{"formula": "In2AsP (001)–PtSn interface", "xc": "r2SCAN with HSE06 band edges", "remark": "this method failed its lab check", "electron barrier [eV]": 0.11, "hole barrier [eV]": 0.64}
{"formula": "Ti0.9Hf0.1O1.22N0.52/GaN", "xc": "r2SCAN with hybrid band edges", "remark": "a learned potential made the glass; this method failed a lab check: barrier for electrons", "electron barrier [eV]": 0.082}
{"formula": "InGaAs2 (001)–TiSi2 interface", "xc": "r2SCAN with HSE06 band edges", "remark": "this method failed a lab check: a barrier's change between two contacts on one III–V crystal; this method failed a lab check: a barrier's change between two nitrides or other such compounds on Si or Ge", "electron barrier [eV]": -0.07, "hole barrier [eV]": 0.59}
{"formula": "Fd-3m ScNi2 (100) deposited on P41212 TeO2 (100)", "xc": "r2SCAN+rVV10 with HSE06 band edges", "remark": "this method failed a lab check: a barrier's change between two metals on one substrate", "electron barrier [eV]": 2.25, "hole barrier [eV]": 1.87}
{"formula": "Er3Si5 on H-terminated diamond(111)", "xc": "r2SCAN with HSE06 band edges", "remark": "this method failed its lab check; 4f levels left out", "electron barrier [eV]": 4.30, "hole barrier [eV]": 1.00}
{"formula": "InGaAs2 (110)–ScSn2 interface", "xc": "r2SCAN with HSE06 band edges", "remark": "this method failed its lab check", "electron barrier [eV]": -0.31, "hole barrier [eV]": 0.83}
{"formula": "GaAs (110)–Lu interface", "xc": "r2SCAN with HSE06 band edges", "remark": "this method failed a lab check: a barrier's change between two contacts on one III–V crystal; this method failed a lab check: a barrier's change between two nitrides or other such compounds on Si or Ge", "electron barrier [eV]": 0.51, "hole barrier [eV]": 0.71}
{"formula": "P4/nmm HfSiS (001) deposited on Ia-3 Sc2O3 (100)", "xc": "r2SCAN+rVV10 with HSE06 band edges", "remark": "this method failed a lab check: a barrier's change between two metals on one substrate", "electron barrier [eV]": 2.02, "hole barrier [eV]": 3.66}